Computed values

gaseous Ru(HCOO)Cl3 by ωB97M-V//ωB97X-V -> relative energy of the singlet (triplet taken as zero) 1.3 kJ/mol, energy of the quintet relative to the triplet 23.2 kJ/mol
gaseous Ni(CH3CH(CH3)O)(tmeda)Cl, tmeda: tetramethylethylenediamine by PW6B95-D3(BJ)//ωB97X-D3(BJ) -> relative energy of the singlet (triplet taken as zero) 33.3 kJ/mol
gaseous CuO(hfac), hfac: hexafluoroacetylacetonate by PBE0-D3(BJ)//ωB97X-D3(BJ) (remark: the singlet is spin-contaminated, so the true gap may be twice this) -> relative energy of the singlet (triplet taken as zero) 24.1 kJ/mol
gaseous Re(HCOO)Cl4 by PW6B95-D3(BJ)//ωB97X-D3(BJ) (remark: the singlet is spin-contaminated, so the true gap may be twice this; strong spin-orbit coupling is left out) -> relative energy of the singlet (triplet taken as zero) 25.7 kJ/mol